At the r²SCAN+rVV10 level, a Si atom (in C4H12NSi; bonded to 2 H and N, and to O of the surface) of the adsorbed product of the step O-H* + SiH2(NHtBu)2 → O-SiH2(NHtBu)* + tBuNH2 on low-cristobalite SiO2 (101) facet terminated by single silanols at 4.9/nm² (adsorption density 0.61 nm⁻²) (remark: the product may have lower forms) shows a bond length Si-H of 1.48 Å, a bond length Si-N of 1.74 Å, a bond length Si-O (to the surface) of 1.62 Å and a height above the adsorbate-free surface's top heavy atom of 1.2 Å. According to r²SCAN+rVV10, a surface Si atom (bonded to H and 2 Si, and to C of the adsorbate; 1.6 Å below the adsorbate-free surface's top heavy atom) beside reacted acetylacetone (enol) (inserted into a surface Si-Si bond) on (2×1)-reconstructed Si(100) surface with one Si–NH2 and one Si–H per dimer, all Si–NH2 on the same side of the row (adsorption density 0.85 nm⁻²) (remark: other products may be lower) has a bond length Si-H of 1.50 Å, a bond length Si-Si of 2.35 Å and a bond length Si-C (to the adsorbate) of 1.94 Å.